r2SCAN predicts that the C-P pair (C_Si–P_Si) in 4H-SiC (4H polytype, charge +1, C1 symmetry, local vibrational mode: the 6th highest of 7, mostly of atoms other than the defect's C and P, in a phonon gap) (remark: its lab check passed, but had no case like this) has a Δω_harm (¹²C→¹³C at defect C) of -2.3 cm⁻¹ and a harmonic isotope shift ν(¹³C) − ν(¹²C) for one C neighbor 1.68 Å from the defect's C of -11.6 cm⁻¹.

r2SCAN gives the C-O pair (C_i–O_i) in c-Si (charge 0, Cs symmetry, local vibrational mode: the 2nd highest of 5) a Δω_harm (¹²C→¹³C at defect C) of -24.6 cm⁻¹.